First-principles data

* an O vacancy holding one H in amorphous In-Zn oxide (In:Zn = 5:1), mean over 3 sites with 4 In around the site: HSE06 (remark: a learned potential made the glass; not checked against measurements; leaves out levels buried in the valence band; some of its traps are shallow in r2SCAN, and may ionise in a larger cell) occupied Kohn-Sham defect level with respect to the conduction band edge, charge -1 -0.40 eV